Calculated properties

AlCoAg (100) [I4mm], 5.8 Å thin film; r2SCAN; work function: 4.10 eV